OFR2 predicts that zirconium monogermanide (ZrGe) [F-43m, No. 216] has an energy relative to the Fm-3m phase of 998.4 meV atom⁻¹.

LDA gives AlPd2Hf [P63/mmc, No. 194] (remark: doubtful: it includes the strain energy of another functional's geometry) an energy relative to the Fm-3m phase of -11.07 meV atom⁻¹.

AM05 predicts that Al2NiPt [I-4m2, No. 119] (remark: doubtful: it includes the strain energy of another functional's geometry) has an energy relative to the Fm-3m phase of 42.43 meV atom⁻¹.

HSE03 predicts that InNi2Mg [P4/mmm, No. 123] (remark: doubtful: it includes the strain energy of another functional's geometry) has an energy relative to the Fm-3m phase of 17.96 meV atom⁻¹.